DFT results

1. Ca single atom on defective free-standing 1H-MoTe2 monolayer with one missing Mo atom: r2SCAN+rVV10 (remark: not checked against measurements; a trap on the path costs more to leave; leaving the opening costs more) barrier to cross the sheet from its landing position 0.69 eV
2. Hf adatom on a free-standing 1T-TiS2 monolayer containing a single top-layer S vacancy: r2SCAN+rVV10 (remark: not checked against measurements; the atom pulls one of the sheet's from its place; a trap on the path costs more to leave; from below, a trap on the path costs more to leave) permeation barrier through the sheet from the upper side, relative to the adsorption site where the atom lands 0.89 eV, crossing barrier from the lower face to the upper face, with the landed adatom as initial state 0.86 eV
3. one Au atom on free-standing monolayer 1H-MoSe2 with two neighbouring empty Se columns: r2SCAN+rVV10 (remark: not checked against measurements; leaving the opening costs more) barrier to cross the sheet from its landing position 0.92 eV
4. one oxygen atom on suspended monolayer 1H-WSe2 with a single top-side selenium vacancy: r2SCAN+rVV10 (remark: r2SCAN+rVV10 missed the one such barrier measured; a lower site may be missing; the highest hop lies on one face, not in the crossing) Eb (from above, from the landing site) 6.52 eV, below-to-above crossing barrier from the landing site 1.45 eV